Task: estimate the DFT (PBEsol) result for the band of the Si-O stretch of OH bonded to Si (mixed with the motion of the slab's own bonds; bend of OH bonded to Si; the higher in wavenumber of 2 such; 2 modes per cell) at the reacting site after the step O-H* + SiMe3(NEt2) → O-SiMe2(NEt2)* + CH4 on (101) surface of α-cristobalite SiO₂ with 4.9 Q³ silanols/nm² (1.6 nm² supercell) (remark: not checked against measurements; the product may have lower forms).
Answer: infrared intensity (per cell, field normal to the surface) 68 km/mol